{"formula": "Fe2CuGe2", "sg": "Pmma, No. 51", "xc": "r2SCAN", "magnetic moment per atom [μB/atom]": 0.0}